| Crystal | Case | Functional | Rh-H Mayer bond order (additional bond between the two reactants) | C-Zn distance (additional bond between the two reactants) [Å] | C-Zn Mayer bond order (additional bond between the two reactants) | Total Hirshfeld charge on the first reactant's atoms [e] |
|---|---|---|---|---|---|---|
| the product complex of the gas-phase ligand exchange Rh(C2H5)2Cl + Zn(C2H5)2 → Rh(C2H5)3 + Zn(C2H5)Cl | singlet | ωB97X-D3(BJ) | 0.19 | 2.57 | 0.17 | -0.16 |